DFT results

crystal	symmetry	system	method	result	experimental value
LiFe5O8	F-43m, no. 216	-	r2SCAN	largest atomic magnetic moment 3.86 Bohr magnetons; J_s 1.20 T; energy change from FM to the most stable non-FM ordering -191 meV per magnetic atom	LiFe5O8 (P4332): saturation magnetisation = 0.39 T (saturation)
CaFeF6	P-1, no. 2	element: Li	r²SCAN+U	average Li binding energy at interstitial sites 6.31 eV/atom; average Li intercalation voltage 6.31 V; volume expansion upon Li insertion 6.7 %; number of Li atoms inserted per formula unit 1; energy above competing phases after full Li insertion 29 meV/atom	-
CdVF4	P21/c, no. 14	-	r2SCAN	formation energy from the elements -2.75 eV/atom	-
KCaRhH6	F-43m, no. 216	-	r2SCAN	formation energy from the elements -0.53 eV/atom	-
Ag2ZnGeTe4	I-4, no. 82	-	HSE06	theoretical E_g^dir 0.90 eV	-
(C12H8Cl)Cl	P-1, no. 2	-	r²SCAN+D4	density 1.53 g/cm3; energy relative to competing phases 242 meV/atom	-
La5In3Br	P63/mcm, no. 193	-	r2SCAN	formation energy from the elements -0.84 eV/atom	-
NaSbSe2	Fdd2, no. 43	-	HSE06	theoretical electronic band gap 1.44 eV	NaSbSe2 (Fm-3m): band gap = 1.3 eV (298 K, approximate)
Cs2NaInCl6	Fm-3m, no. 225	-	G0W0 from r²SCAN	theoretical minimum direct gap minus fundamental gap from G0W0, excluding exciton binding 0.00 eV	-
Pb2ZnWO6	R-3, no. 148	-	HSE06	theoretical E_g^dir 3.93 eV	-
K2W3Mo3Se6	P-6	-	r²SCAN with spin-orbit coupling	spin splitting at the top of the valence band with the r2SCAN meta-GGA 4 meV; r2SCAN spin splitting at the conduction band minimum 7 meV; r2SCAN VBM valley splitting 4 meV	-
CaEuF4	I41/amd	-	r2SCAN	V/N 14.9 Å3/atom	-
Li4CuOF4	P4/nmm, no. 129	-	r2SCAN	V/N 8.4 Å3/atom	-
MnCoIrSi	F-43m	-	r2SCAN	density 11.23 g/cm3; energy relative to competing phases -12 meV/atom; energy of cohesion 5.50 eV/atom; Fermi-level density of states 0.22 per eV per atom	-
Na2CdSiO4	Pmn21, no. 31	-	r2SCAN	net magnetization 0.00 μB per atom	-
LiPrPtSn	F-43m	-	r2SCAN	formation energy from the elements -0.60 eV/atom	-